First-principles data

diffusion of Cu along the Σ11 (332)[1-10] symmetric tilt GB in fcc Al by DFT (r2SCAN) (remark: this method missed its lab check) -> Cu_Al–V_Al pair migration barrier along [1-10] 0.57 eV, Cu_Al–V_Al pair migration barrier along [11-3] 1.02 eV, diffusion barrier of the Cu interstitial or interstitialcy along [1-10] 0.66 eV